Calculated properties

Crystal; Space group; Method; Elastic Debye temperature [K]; observed
KRbCaZn2Se4; Cm; DFT (PBEsol); 218.1; -
strontium palladium oxide (SrPdO₃); Cmcm; DFT (PBEsol); 480.4; -
La3PAs2; Immm; DFT (PBEsol); 294.8; -
intermetallic La₂Pt₂Mg; Immm; HSE06 hybrid DFT; 206.9; -
HgMgSi₂As₄; I4̄; DFT (PBEsol); 278.3; -
AlGa₂N₂P; Imm2; WC; 569.8; -
cesium lead selenide (CsPbSe₃); P1̄; DFT (PBEsol); 110.8; -
In₂GaZnAu₄La₂; C222; r2SCAN meta-GGA; 145.1; -
Ti2Pt2InBi; I-42d; DFT (PBEsol); 255.7; -
magnesium mercury zinc selenide (Mg₂HgZnSe₄); Pmm2; PET-OMat-S (machine-learned potential); 211.2; -
ScSeH; P6̄m2; HSE06 hybrid DFT; 540.2; -
AgRb₄CsO₂Te; P4/mmm; GAM; 121.4; -
In3Al3N2As4; P3m1; DFT (PBEsol); 320.8; -
InLiGeF₆; P312; DFT (PBEsol); 235.2; -
Ga₂CO; P4̄m2; DFT (PBEsol); 556.7; -
NiCu2Si; I-4m2; r2SCAN meta-GGA; 382.2; -
MgHfZn2; Fm-3m; DFT (PBEsol); 326.8; -
AgCuZnSiSe4; I-4; HSE03+SOC; 248.0; -
In₄PAs₃; C2/m; HSE06 hybrid DFT; 260.0; -
4H-SiC; P63mc; r2SCAN meta-GGA; 1194; Debye temperature = 1300 K (4H, 300 K)
CdHgZn2S4; P-42m; DFT (PBEsol); 250.8; -
titanium zinc germanide (TiZn₂Ge); P4/mmm; HSE06 hybrid DFT; 418.9; -
intermetallic Sr₂PdAg; P4/mmm; HSE06 hybrid DFT; 181.2; -
intermetallic NbNiCu₂; Pmmn; DFT (PBEsol); 397.5; -